Computed values

crystal	symmetry	functional	intraband plasma frequency [eV]	Fermi-surface rms average of v_F [×10⁵ m/s]	figure of merit ρ_0λ [×10⁻¹⁶ Ω m²]	lowest plasma frequency ω_p [eV]	maximum plasma frequency [eV]	ρλ product along the best axis [×10⁻¹⁶ Ω m²]
BaAuIn	P-6m2	r²SCAN	4.63	6.52	16.2	4.34	4.77	14.4
In2Zn3Ba2	C2/m	r²SCAN	2.92	3.54	23.3	1.89	4.03	13.4
InZn2Ca3	P4/mmm	r²SCAN	5.83	8.16	12.3	5.21	6.12	11.1
FeNbTa	Ima2	r²SCAN	2.77	2.43	17.0	2.74	2.83	16.6
Sn3In8Sr3	Immm	r²SCAN	3.64	6.74	26.8	3.13	4.15	21.4
SnPdRhLa	P-3m1	r²SCAN	4.50	5.06	13.9	3.06	5.06	11.3
Sr2PtCu3Ge4	P-4m2	r²SCAN	5.25	6.89	13.1	3.27	6.00	10.3
Al3Mn4Mo2C3	C2/c	r²SCAN	2.06	1.84	23.9	1.74	2.25	19.9